Computed values

At the EAM (force field) level, tetragonal Ag$_{3}$Pt$_{2}$ (I4/mmm, tetragonal) shows a volume of 15.7 Å³/atom.
According to TASK, triclinic CaSbO$_{4}$(110) surface (P-1, triclinic) (film thickness 11.4 Å) has an electron affinity (EA) of 2.64 eV.